Simulation summary

Calculations on gaseous Zr(MeCp) (name: (methylcyclopentadienyl)zirconium) with G0W0@ωB97X-D3(BJ)//ωB97X-D3(BJ) (remark: not checked against measurements; a ground state's spin is unsure) yield a vertical ionization energy from occupied level 19 (counted from the HOMO, degenerate levels as one) of 26.5 eV, a vertical ionization energy from occupied level 20 (counted from the HOMO, degenerate levels as one) of 33.7 eV and a vertical ionization energy from occupied level 21 (counted from the HOMO, degenerate levels as one) of 35.4 eV.
With RPBE//rev-vdW-DF2, we obtain for the elementary step CH₃OH* → CH₃* + OH* over Ru(0001) at a PhEt precoverage of 1.3 per nm² (1.59 nm² cell, PhEt: ethylbenzene) (remark: only an estimate, as no saddle converged; the clean surface's cell may differ in width) a ΔΔE_TS (covered − clean, each vs. gas phase) of -0.35 eV.
With PBEsol on rescaled r2SCAN geometries (VASP), we obtain for interstitial N at the coherent twin boundary on (111) in Ag (Fm-3m) (relative to its lowest site in the bulk) (remark: not checked against measurements) a site energy at 1.1 Å from the fault center with 6 Ag neighbors of -0.118 eV.
With optB88-vdW//rev-vdW-DF2, we obtain for the reaction Ni(CH2CHCH2)(Cp)* → Ni(cyclo[CCHCHCHCH])(CH2CHCH2)* + H* on Si-terminated NiSi2(111) precovered with 5.2 H per nm² (1.15 nm² cell) (remark: the same calculation in rev-vdW-DF2 missed its lab check on clean surfaces' barriers; DFT didn't follow the whole path) an activation energy (Ea) relative to the adsorbed reactant state of 0.98 eV, an apparent activation barrier, referenced to the gas-phase reactant of -0.68 eV and a ΔΔE_TS (covered − clean, each vs. gas phase) of 0.14 eV.
Calculations on the homogeneous gas reaction SiF₄ + SiHCl → SiHClFSiF₃ (bond insertion) with transition-state theory with Eckart tunneling on ωB97M-V//ωB97X-D3(BJ) (remark: this method missed its lab check on rates; may be far slower at low pressure) yield a common logarithm of the limiting high-pressure reaction probability per collision at 100 °C of -9.6, a common logarithm of the limiting high-pressure reaction probability per collision at 200 °C of -8.5, a common logarithm of the limiting high-pressure reaction probability per collision at 300 °C of -7.7 and a common logarithm of the limiting high-pressure reaction probability per collision at 400 °C of -7.2.
Calculations on a Zn atom (bonded to 4 O; 3.66 Å from the defect) at an O vacancy (charge +2; the missing O was bonded to 2 In and 1 Ga; nearest metals In at 1.7 Å, Ga at 2.1 Å, In at 2.5 Å, Ga at 2.8 Å and Zn at 3.0 Å) in In-Ga-Zn oxide (amorphous, 2:3:1 metal atomic ratio) with r²SCAN (remark: not checked against measurements; a learned potential made the glass; includes a lasting rearrangement of the glass; without the cell's charged background, about 0.2 eV higher per unit of positive charge; with the core hole its sign may differ) yield a ΔEB(Zn 1s, initial state) with respect to the pristine-film Zn average of -0.40 eV and a Zn 1s BE shift (initial state only, same atom, defective minus pristine) of -0.01 eV.
Calculations on the reaction O-Hf(NMe2)3* + OH → O-Hf(NMe2)2(OH)* + NMe2 (ligand's substitution by a radical; following O-H* + Hf(NMe2)4 → O-Hf(NMe2)3* + HNMe2; the grafted Hf is bonded to two O of the surface) on monoclinic HfO₂(1̄11) ALD starting surface with 2.3 terminal hydroxyls and 2.3 bridging hydroxyls (OH) per nm² (1.31 nm² surface cell) with r2SCAN+rVV10 yield a bond distance of the new Hf-O bond in the product state of 2.09 Å.
With rev-vdW-DF2, we obtain for the reaction SiH4* → SiH3* + H* on Mo(321) precovered with 10.8 F per nm² (1.11 nm² cell) (remark: this method missed its lab check on clean surfaces' barriers; the layer rearranges into a higher form than its reference, and a lower one may exist; an adsorbed state may be short-lived; it may split as it lands; the saddle has no imaginary mode on a rigid slab) an activation energy (Ea) relative to the adsorbed reactant state of 0.14 eV.
Calculations on an ordered monolayer of the phosphonic acid C12H27O3P (R-PO(OH)2 → RPO3H* + ½ H2, R = dodecyl) on bare θ-TaN(0001), ending in Ta (4.48 molecules per nm², 1 per cell) with r2SCAN+rVV10 on rev-vdW-DF2 geometries (remark: this kind of calculation missed its lab check; such changes were mostly too negative) yield a WF shift vs. uncoated substrate of -3.40 eV.
With HSE06, we obtain for the P_Si–N_O complex in zircon-type hafnium silicate (charge -1, spin 1/2, about C1 symmetry, nucleus: O with 1 Si at 1.61 Å and 2 Hf at 2.18 to 2.19 Å, 2.19 Å from the atom with the most spin, the higher in isotropic coupling's size of 2 such) (remark: this charge is never the stable one) a ¹⁷O isotropic hyperfine coupling constant of 7.87 MHz, an axial component of the ¹⁷O hyperfine tensor, (A∥ − A_iso)/2 of -1.59 MHz, a Voronoi atomic spin population ρ of 0.045 electrons, a site-projected net spin of s character (PAW sphere) of -0.001 electrons and a site-projected net spin of p character (PAW sphere) of -0.001 electrons.
With r2SCAN+rVV10, we obtain for HBr adsorbed on Cu(100), with half a layer of Cl in fourfold hollows (c(2×2)) (coverage 0.99 per nm², intact) a smallest H-acceptor separation among adsorbate-donated Br-H···Cl hydrogen bonds of 2.53 Å and a largest change in Br-H bond length on adsorption of 0.006 Å.
With HSE06 on r2SCAN geometries, we obtain for a Ga atom (bonded to 4 O; 2.86 Å from the defect) at interstitial H (charge -1; as a hydroxyl; nearest metals Ga at 2.4 Å, Zn at 2.5 Å, Ga at 2.7 Å, Zn at 2.8 Å and Ga at 2.9 Å) in amorphous Ga-Zn oxide (Ga:Zn = 2:1) (remark: such values missed their lab check; a learned potential made the glass; metals trap two of the electrons; includes a lasting rearrangement of the glass) a nuclear quadrupole coupling constant C_Q of ⁷¹Ga of 13.7 MHz.
With ωB97X-D3(BJ), we obtain for the entrance-channel complex of the gas-phase PtH(CH₃)(CO)₂ + BH₃ → PtH₂(CO)₂ + BH₂CH₃ exchange reaction (total electron spin 0) a d(Pt–C) for the bond broken by the reaction of 2.08 Å, a platinum-carbon bond order from Mayer analysis for the bond that the reaction breaks of 0.91, a d(B–H) for the bond broken by the reaction of 1.29 Å, a boron-hydrogen bond order from Mayer analysis for the bond that the reaction breaks of 0.64, a d(Pt–H) for the bond formed by the reaction of 1.89 Å and a Mayer bond order (MBO) of the Pt–H bond created during the reaction of 0.29.
With r2SCAN+rVV10, we obtain for initially bare Pd(111), after adsorbing 15.3 Cl per nm² (0.79 nm² cell) (remark: a rebuilt layer, which a real surface needn't reach; its electronic state is in doubt; r2SCAN+rVV10's magnetism here may be an artefact) a pre-modification mean Bader charge, lifted surface Pd bonded to 4 added Cl of -0.04 e and a mean q_Bader(Pd) after modification, lifted surface Pd bonded to 4 added Cl atoms of 0.68 e.
Calculations on decohesion between adjacent (210) planes in SrO (strontium oxide) (Fm3̄m) (interlayer spacing 1.15 Å at the cut, mixed Sr/O termination on both faces) with r²SCAN (remark: not checked against measurements) yield an unrelaxed cleavage energy (total for both faces) of 2.39 J/m^2, a maximum traction under rigid separation of 13.6 GPa, an opening displacement at peak traction of 0.6 Å and an unrelaxed cleavage energy per broken bond of 0.74 eV.
With HSE06 on r2SCAN geometries, we obtain for an O atom (bonded to 4 In; 3.42 Å from the defect) at interstitial H (charge -1; as a hydroxyl; nearest metals In at 2.5 Å, In at 2.7 Å, In at 2.8 Å, Ga at 2.8 Å and Ga at 2.9 Å) in In-Ga-Zn oxide (amorphous, 10:1:1 metal atomic ratio) (remark: such values missed their lab check; a learned potential made the glass; it may ionize in a larger cell; metals trap two of the electrons, and in HSE06 such forms are almost never as stable as charge +1) a ¹⁷O quadrupolar coupling constant C_Q of 2.71 MHz.
With LAK on r2SCAN geometries, we obtain for an In atom (neighbours O at 2.11, 2.18, 2.20, 2.21, 2.33 and 2.49 Å; nearest metal Ga at 3.11 Å; 4.25 Å from the defect) at an O vacancy holding one H (charge 0; as H on metal; the missing O was bonded to 2 In and 1 Ga; nearest metals Ga at 1.9 Å, In at 2.3 Å, Zn at 2.7 Å, In at 2.7 Å and In at 3.6 Å) in amorphous InGaZnO₄ cooled from the melt at 270 K/ps (remark: a learned potential made the glass; it may ionize in a larger cell; this form is never the stable one in HSE06) a spin-up minus spin-down s-electron count in the atomic PAW sphere of 0.007 electrons, a spin-up minus spin-down p occupancy of the atom's PAW sphere of 0.002 electrons and a nd↑ − nd↓ in the atom's PAW sphere of 0.000 electrons.
With ωB97M-V//r2SCAN+rVV10, we obtain for the etch step F2(g) → 2 F (each on 2 Zr), with the surface's Zr-O and O-O formed, and Zr-O parted (F2 breaking its F-F bond) on m-ZrO₂(001), clean surface (1.07 nm² surface cell) (remark: not checked against measurements; other bonds change too; the surface is metastable, as it has a lower form) a reaction energy with the separated reactants as the zero of energy of -6.25 eV.
Calculations on the reaction BCl3 → BCl2* + Cl* (dissociative adsorption) on bare TiN(100) (1.16 nm² cell) with r2SCAN+rVV10 (remark: not checked against measurements) yield an adsorption energy of the reactant before it reacts (negative values mean binding) of -2.43 eV, a reaction energy with the separated reactants as the zero of energy, to the product of -2.38 eV and a reaction energy for the lowest-energy site found, from separated reactants to product of -2.64 eV.
With r2SCAN+rVV10, we obtain for the ligand transfer F* + SiH4 → H* + SiH3F, which hands H to a top Zn atom (originally bonded to 4 F and 1 O) on fluorinated (101̄0)-oriented wurtzite ZnO, fluorine areal density 11.9×10¹⁴ cm⁻² (1.34 nm² surface cell) (remark: this method missed its lab check on barriers; the surface is metastable, as it has a lower form) a forward activation barrier starting from the adsorbed reactant of 0.64 eV, a transition-state energy vs. reactants at infinite separation of 0.28 eV, an energy barrier of the back reaction from the adsorbed products of 0.81 eV and a largest cumulative energy rise from any state to a later one on the reaction and desorption pathway of 0.75 eV.
Calculations on rupture of the Si–N linkage of Si(CH₃)(NH₂)₂-NHSiH₃ (a molecular model of SiCN) on attack by HF together with HCl in water (with 3 extra water molecules treated explicitly, 1 mol L⁻¹ preassembled etchant, via an associative pathway) with LC-ωPBE-D3(BJ)/SMD//B3LYP-D4 (remark: this method missed its lab check) yield a reactant-complex free energy at 25 °C, referenced to the free reactants of -42.3 kJ/mol, a ΔG of TS1 for Si-F bond formation at 25 °C with respect to the separate reactants of -28.0 kJ/mol, a relative free energy ΔG of the adduct IM1 at 25 °C (separated reactants taken as zero) of -104.5 kJ/mol, a ΔG of the second intermediate vs. separated reactants (adduct, 25 °C) of -49.9 kJ/mol, a G_rel of the 3rd intermediate (adduct, T = 25 °C, zero at isolated reactants) of -86.8 kJ/mol and a ΔG of the product complex vs. separated reactants (25 °C) of -137.0 kJ/mol.
Calculations on an O atom (bonded to 2 In and 1 Ga; 3.18 Å from the defect) at an O vacancy with one H 3.5 Å away (charge -1; as H on metal; the missing O was bonded to 3 In and 1 Zn; the metals nearest to the vacant site are In at 1.9 Å, In at 2.2 Å, In at 2.2 Å, In at 2.4 Å and Zn at 2.9 Å) in In-Ga-Zn oxide (amorphous, 4:2:3 metal atomic ratio) with LAK on r2SCAN geometries (remark: such values missed their lab check; a learned potential made the glass; it may ionize in a larger cell; metals trap two of the electrons, and in HSE06 such forms are almost never as stable as charge +1) yield a ¹⁷O quadrupolar coupling constant C_Q of 3.58 MHz.
With r²SCAN, we obtain for an In dangling bond with two As and two O back-bonds close to the interface between Al₂O₃ and the In-terminated InAs(001) surface (1.0 Å into the InAs from interface 1, the upper cation-terminated (001) face of InAs against Al2O3, total charge 0, reaction: In• + HF → In-F + H) (remark: one path at one site in one model; the released atom ends up bonded, not free; an end point may not be fully relaxed; may include a change elsewhere in the stack; a carrier stays in the bands, so the reacting atoms have another charge; not checked against measurements) an activation energy of the reverse reaction of 0.34 eV.
With r2SCAN ΔSCF on r2SCAN+rVV10 geometries, we obtain for a C atom (bonded to 2 O and C) of intact adsorbed EtCOOH on Ge(100)-p(2×2) (clean, buckled dimers) (surface coverage 0.78 nm⁻²) (remark: not checked against measurements) an initial-state part of the C 1s shift (relative to C bonded to 2 O and C in gaseous EtCOOH) of 1.89 eV.
Calculations on In on Hf's site near the interface of amorphous HfO2 on amorphous InGa3Zn2O8 (0.4 Å into the amorphous HfO2 from interface 1, at a site bonded to 6 O, Fermi level at the VBM of amorphous InGa3Zn2O8, against tetragonal In and hcp Hf) with HSE06 (remark: one site in one model; a hybrid's energy for a metal is a doubtful reference; not checked against measurements) yield a ΔEf, charge state 0 of 7.73 eV and a ΔEf, charge state -1 of 9.05 eV.
With LAK on r2SCAN geometries, we obtain for an O atom (bonded to 3 In and 1 Zn; 2.59 Å from the defect) at an O vacancy with one H 2.0 Å away (charge -1; as H on metal; the missing O was bonded to 1 In, 1 Ga and 1 Zn; the metals nearest to the vacant site are Zn at 1.6 Å, Ga at 1.7 Å, In at 2.3 Å, Zn at 3.4 Å and In at 3.4 Å) in In-Ga-Zn oxide (amorphous, 5:1:6 metal atomic ratio) (remark: such values missed their lab check; a learned potential made the glass; it may ionize in a larger cell; metals trap two of the electrons, and in HSE06 such forms are almost never as stable as charge +1) a ¹⁷O quadrupolar coupling constant C_Q of -2.89 MHz.
With r2SCAN+rVV10//rev-vdW-DF2, we obtain for the reaction CHC(O)CHC(CH)O* + O* → CHC(O)CC(CH)O* + OH* on Ir(100) (remark: the same calculation in rev-vdW-DF2 missed its lab check) an Ea relative to separately adsorbed reactants of 1.65 eV.
With r2SCAN with HSE06 band edges, we obtain for Rh_Ge in quartz-type germanium dioxide (at the chemical-potential limit giving the lowest formation energy, Δμ(Rh) = -0.21 eV, Δμ(Ge) = -2.57 eV (elemental references)) (remark: not checked against measurements) an E_f(q = +2, EF = E_VBM) of -0.09 eV, an E_f(q = +1, EF = E_VBM) of 0.89 eV, an E_f(q = 0, EF = E_VBM) of 3.39 eV, an E_f(q = -1, EF = E_VBM) of 7.24 eV, an E_f(q = -2, EF = E_VBM) of 12.78 eV and a defect formation energy E^f for a mid-gap Fermi level of 3.39 eV.
With HSE06-D3(BJ)//r2SCAN+rVV10 with a ωB97M-V cluster correction, we obtain for the reaction O-SiH(NMe2)2* + MeOH → O-SiH(NMe2)(OMe)* + HNMe2 (co-reactant's ligand exchange; following O-H* + SiH(NMe2)3 → O-SiH(NMe2)2* + HNMe2; the grafted Si is bonded to one O of the surface) on α-cristobalite SiO2(101) with 4.9 single silanols per nm² (1.63 nm² cell) (remark: not checked against measurements) a ΔE_ads of the pre-reaction complex (negative when bound) of -0.78 eV, a reaction energy from separated reactants to separated products of -0.41 eV, a reaction energy ΔEr before product desorption, referenced to the separated reactants of -0.82 eV and a gaseous product desorption energy of 0.42 eV.
Calculations on Auᵢ in GaN (gallium nitride) (charge 0, spin 1/2, about C1 symmetry, nucleus: N with 4 Ga at 1.91 to 1.97 Å, 1.91 Å from the atom with the most spin) with HSE06 yield a ¹⁴N isotropic hyperfine coupling constant of 31.4 MHz, a nitrogen-14 anisotropic hyperfine parameter (A∥ − a)/2 of 4.33 MHz, a ¹⁴N quadrupole coupling constant e²qQ/h of -1.14 MHz, an EFG asymmetry parameter η of 0.74, a Voronoi atomic spin population ρ of 0.086 electrons and a site-projected net spin of s character (PAW sphere) of 0.011 electrons.
With DD-PBE0 on HSE06 geometries, we obtain for Ag_Si in 4H-silicon carbide (P6₃mc) (4H polytype, charge +1, spin 1, on the hexagonal site of Si, about C1 symmetry, nucleus: Si with 4 C at 1.86 to 1.89 Å, 1.86 Å from the atom with the most spin) a Voronoi atomic spin population ρ of 0.008 electrons.
With PBEsol on r2SCAN+rVV10 geometries, we obtain for Mg-for-Hf substitution at the (100)-plane 180° ferroelectric domain wall in o-phase (Pca2_1) Hf₀.₅Zr₀.₅O₂ (reversed tetragonal distortion with in-register polar layers, layered cation order alternating along c, q = -2, site (0, 0, 0) of the nonpolar parent cell, 51 Å² of wall per defect, wall motion via oxygen crossing the cation plane) (remark: not checked against measurements) an intrinsic domain-wall motion barrier (no defect) for the same wall area of 0.116 eV.